Q: What does DD-PBE0 on HSE06 geometries give for K_{Ga} in gallium nitride GaN (charge -1, spin 1/2, about Cs symmetry, nucleus: N with 4 Ga at 1.93 to 1.96 Å, 2.81 Å from the atom with the most spin, mean of 2 alike)?
A: The isotropic ¹⁴N hyperfine coupling a is 4.63 MHz, the axial ¹⁴N hyperfine coupling b (A∥ = a + 2b) is 2.51 MHz, the quadrupole coupling eQVzz/h of ¹⁴N is -0.24 MHz and the net spin on the atom (in its Voronoi cell) is 0.043 electrons.

Q: What does ωB97M-V//r2SCAN+rVV10 give for O₃ on clean anatase TiO₂(001) (coverage 0.78 per nm², intact) (remark: the real surface's reconstruction is left out; the surface is metastable, as it has a lower form; at best metastable, as a reacted form is lower in r2SCAN+rVV10; a bond of the surface opens)?
A: The adsorption energy (negative if bound) is -1.43 eV.

Task: estimate the r2SCAN+rVV10//rev-vdW-DF2 result for the reaction SiI3N(C(CH3)(NCH3))(CH3)* → SiI2N(C(CH3)(NCH3))(CH3)* + I* on Ni/Si-terminated NiSi(010) (axes b < a < c) (remark: the same calculation in rev-vdW-DF2 missed its lab check; a lower, chelated state may have been missed).
Answer: activation barrier from the adsorbed reactant 0.28 eV

Q: What does RPBE give for a Si dangling bond (backed by three C) near the interface of SiO2 on the polar faces of 4H-SiC (0.8 Å into the 4H-SiC from interface 1, the Si face, (0001), of 4H-SiC against SiO2, total charge 0, reaction: Si• + H2S → Si-SH + H) (remark: one path at one site in one model; the end is hardly a minimum; not checked against measurements)?
A: The energy of the final state relative to the neutral dangling bond alone and H2S in the gas is 3.22 eV.

Task: estimate the HSE06 ΔSCF on r2SCAN+rVV10 geometries result for a Si atom (in H3O2Si; bonded to 2 H and O, and to O of the surface) of the adsorbed product of the step O-SiH3* + H2O2 → O-SiH2(OOH)* + H2 (earlier: SiH3(NiPr2) binds at O-H and loses NiPr2 as HNiPr2) on α-cristobalite SiO2(101) with 4.9 single silanols per nm² (coverage 0.61 per nm²) (remark: its lab check passed, but had no case like this; the product may have lower forms).
Answer: core-level Si 2p3/2 binding energy (from the vacuum level of the adsorbate-free surface, calibrated to one measured line) 107.85 eV and core-level Si 2p3/2 binding-energy shift (relative to the substrate's own line) -0.84 eV

Task: estimate the r2SCAN+rVV10 result for the reaction Si-H* + B(OiPr)3 → Si-B(OiPr)2* + iPrOH (ligand exchange on a hydrogen-ended surface) on Si(100)-(2×1):H (one H per dimer atom) (1.18 nm² cell) (remark: not checked against measurements).
Answer: adsorption energy before reaction (negative if bound) -0.58 eV, reaction energy (from the separated reactants to the separated products) 1.06 eV, reaction energy (from the separated reactants to the separated products, at the best site found) 1.00 eV, reaction energy (from the separated reactants to the adsorbed products, before desorption) 0.81 eV and desorption energy of the gaseous product 0.25 eV

Q: What does rev-vdW-DF2//r2SCAN+rVV10 give for the reaction H2(g) + Cl* → H* + HCl(g) (exchange with a surface group; the molecule's H atom bonds to the surface group's Cl atom, and the rest of the molecule stays on the surface) at a surface In atom on otherwise clean InP(110) surface (a neighbouring P bears H, 1.47 nm² cell) (remark: not checked against measurements; that state lies past the path's highest saddle)?
A: The adsorption energy before reaction (negative if bound) is -0.10 eV.

Q: What does optB88-vdW//rev-vdW-DF2 give for the elementary step BH₃* → BH₂* + H* on Cl-covered Ir(111) with 7.8 preadsorbed Cl atoms per nm² (1.03 nm² cell) (remark: the same calculation in rev-vdW-DF2 missed its lab check on clean surfaces' barriers; the layer rearranges into a higher form than its reference, and a lower one may exist; an adsorbed state may be short-lived; the search may have missed a lower arrangement of the layer; the saddle is mainly another motion than the bond's breaking; further bonds break past the saddle)?
A: The reverse activation barrier from the separately adsorbed products is 0.00 eV.

Task: estimate the r2SCAN ΔSCF on r2SCAN+rVV10 geometries result for an S atom (in CH3O3S; bonded to 3 O and C; accepting an H bond from O) of the adsorbed product of the step OH* + MeSO3H → O3SMe* + H2O on hydroxylated rutile-phase SnO₂(110) with 4.7 on-top OH and 4.7 bridging OH per square nanometre (coverage 0.78 per nm²) (remark: not checked against measurements; the product may have lower forms).
Answer: core-level S 2p3/2 binding-energy shift (relative to S bonded to 3 O and C in gaseous MeSO3H) -1.31 eV, initial-state part of the S 2p3/2 shift (relative to S bonded to 3 O and C in gaseous MeSO3H) 0.03 eV and final-state (screening) part of the S 2p3/2 shift (relative to S bonded to 3 O and C in gaseous MeSO3H) -1.34 eV

Q: What does TASK on r2SCAN geometries give for BAs (space group F-43m) doped with C to 2.3×10²¹ cm⁻³ (6.25% substitution of B) (periodic array of neutral dopants, at the undoped r2SCAN lattice, no spin-orbit coupling) (remark: the same calculation in HSE06 missed its lab check)?
A: The optical effective mass (undoped host with as many electrons in rigid bands) is 0.388 m_e and the unscreened plasma energy (undoped host with as many electrons in rigid bands) is 2.85 eV.

Q: What does HSE06 hybrid DFT give for the (P_{Si} + V_{O}) complex in zircon-type HfSiO₄ (charge 0, spin 1/2, about Cs symmetry, nucleus: Hf with 7 O at 2.11 to 2.26 Å, with the most spin) (remark: hardly checked against measurements for such a metal; this charge is never the stable one; the orbital term is left out, and may be large; the isotropic part lacks core polarization)?
A: The isotropic ¹⁷⁷Hf hyperfine coupling a is 89.4 MHz and the axial ¹⁷⁷Hf hyperfine coupling b (A∥ = a + 2b) is 10.8 MHz.

Task: estimate the DD-r2SCAN result for Ge on Si's site next to interstitial H in 4H-SiC [P63mc] (on the quasi-cubic site of Si, net spin 1 μB at charge 0 and 0 μB at charge -1) (remark: one charge is never the lowest (negative U); the pair isn't bound at some charges).
Answer: transition level above valence band (0/-1) 1.34 eV and transition level below conduction band (0/-1) 2.16 eV